Simulation summary

## ordered ScTe₀.₅S₀.₅ (R-3m), on the lattice of Y2TeS
HSE06 results
density of states within about 0.2 eV of the Fermi level: 0.329 states/eV per atom
mean Fermi velocity: 2.645 10⁵ m/s

## CeCO (C2/m)
optPBE-vdW results
density of states within about 0.2 eV of the Fermi level: 2.280 states/eV per atom

## AgCSe3 (R-3c)
PBEsol results
density of states within about 0.2 eV of the Fermi level: 0.398 states/eV per atom

## Mn₄Pt₂ZnCu (C222)
PBEsol results
density of states within about 0.2 eV of the Fermi level: 0.580 states/eV per atom
spin polarisation near the Fermi level: -36.07 %
largest spin moment on one atom: 3.258 μB